crystal & symmetry & system & theory & remark & result & measured \\
\hline
ZrCu4Cd & F-43m & - & DFT (r2SCAN) & - & Hill-averaged Poisson ratio 0.293; speed of sound (longitudinal, polycrystalline) 5.129 km s⁻¹; transverse elastic wave velocity in the polycrystal 2.777 km s⁻¹; Debye temperature derived from elastic moduli 380.2 K & - \\
Mn$_{2}$Ga$_{2}$Se$_{5}$ & P$\bar{3}$m1, no. 164 & - & rVV10 & not the ground state & Hill-averaged Poisson ratio 0.284 & - \\
Pt$_{4}$In$_{3}$Sn & Fmmm, no. 69 & fixed Pt$_{4}$In$_{3}$Ga cell & PET-OMAD-S (machine-learned potential) & - & Hill-averaged Poisson ratio 0.416; speed of sound (longitudinal, polycrystalline) 3.907 km s⁻¹; transverse elastic wave velocity in the polycrystal 1.479 km s⁻¹; Debye temperature derived from elastic moduli 195.0 K & - \\
CaLa2O4 & Fd-3m & - & DFT (r2SCAN) & - & Hill-averaged Poisson ratio 0.332; speed of sound (longitudinal, polycrystalline) 5.469 km s⁻¹; transverse elastic wave velocity in the polycrystal 2.744 km s⁻¹; Debye temperature derived from elastic moduli 345.7 K & - \\
TaRhCu$_{4}$ & F$\bar{4}$3m, no. 216 & - & DFT-PBEsol & - & Hill-averaged Poisson ratio 0.316; speed of sound (longitudinal, polycrystalline) 5.356 km s⁻¹; transverse elastic wave velocity in the polycrystal 2.777 km s⁻¹; Debye temperature derived from elastic moduli 399.5 K & - \\
Be$_{4}$RuGe & F$\bar{4}$3m, no. 216 & - & DFT-PBEsol & - & Hill-averaged Poisson ratio 0.305; speed of sound (longitudinal, polycrystalline) 6.679 km s⁻¹; transverse elastic wave velocity in the polycrystal 3.539 km s⁻¹; Debye temperature derived from elastic moduli 556.8 K & - \\
Mg4La4CdHg3In4 & P-43m & - & DFT-PBEsol & - & Hill-averaged Poisson ratio 0.371; speed of sound (longitudinal, polycrystalline) 3.180 km s⁻¹; transverse elastic wave velocity in the polycrystal 1.441 km s⁻¹; Debye temperature derived from elastic moduli 164.9 K & - \\
B1 InN & - & pressurized to 1 GPa & vdW-DF-C09 & - & Hill-averaged Poisson ratio 0.242; speed of sound (longitudinal, polycrystalline) 6.153 km s⁻¹; transverse elastic wave velocity in the polycrystal 3.588 km s⁻¹; Debye temperature derived from elastic moduli 506.7 K & InN (P63mc) at ambient pressure: Debye temperature 660 K (298 K) \\
cubic perovskite TlNiF$_{3}$ & - & - & DFT-PBEsol & not the ground state & Hill-averaged Poisson ratio 0.321; speed of sound (longitudinal, polycrystalline) 4.179 km s⁻¹; transverse elastic wave velocity in the polycrystal 2.146 km s⁻¹; Debye temperature derived from elastic moduli 300.6 K & - \\
Sn3CdS4 & Pm-3m & - & DFT (LDA) & - & Hill-averaged Poisson ratio 0.295; speed of sound (longitudinal, polycrystalline) 4.470 km s⁻¹; transverse elastic wave velocity in the polycrystal 2.411 km s⁻¹; Debye temperature derived from elastic moduli 285.3 K & - \\
CoPt$_{2}$Cu & P4/mmm, no. 123 & - & DFT-PBEsol & - & Hill-averaged Poisson ratio 0.312; speed of sound (longitudinal, polycrystalline) 4.812 km s⁻¹; transverse elastic wave velocity in the polycrystal 2.516 km s⁻¹; Debye temperature derived from elastic moduli 355.5 K & - \\
PtSbSe & P2$_{1}$3, no. 198 & - & DFT-PBEsol & - & Hill-averaged Poisson ratio 0.335; speed of sound (longitudinal, polycrystalline) 4.076 km s⁻¹; transverse elastic wave velocity in the polycrystal 2.033 km s⁻¹; Debye temperature derived from elastic moduli 245.5 K & - \\